Simulation summary

crystal; case; method; remark; minimum segregation energy over all sites, relative to a substitutional site in bulk Cu (negative if bound) [eV]
grain-boundary Zr in fcc Cu, S11 (113)[1-10] symmetric tilt boundary; one solute per 0.85 nm² of boundary area; PBEsol; the same calculation in r2SCAN missed its lab check; -0.45